Calculations on orthorhombic Ti<sub>2</sub>ZnO (No. 63) with LDA yield a N(E) within ~0.4 eV of E<sub>F</sub> of 0.699 states/eV per atom.